Calculated properties

At the r²SCAN+rVV10 level, MoO2Cl2 adsorbed on a full inhibitor layer of pyridine (bound by pyridine → C5H4N* + ½ H2; 4.7 per nm²), less one molecule per cell, on clean W(110) (1.48 nm² cell) (remark: it binds more strongly between the inhibitors; the adsorbed precursor has a lower state, perhaps behind a barrier; the inhibitors move aside, over an unknown barrier) shows a minimum Cl(molecule)–W(surface) distance of 2.45 Å, a nearest-neighbor distance from the molecule's Mo to inhibitor N of 2.13 Å, a z(Mo, precursor) − z(top heavy atom, undisturbed layer) of -0.5 Å and a Bader net charge of the adsorbate of -0.45 e.